Formula, Symmetry, System, Functional, D(E) averaged from about 0.4 eV below to about 0.4 eV above EF [states/eV per atom]
V2Te, P4/nmm, -, LDA (VWN), 0.845
Ge2Si5C, Amm2, "N substituting for C, 1 in 4", DFT-HSE06, 0.102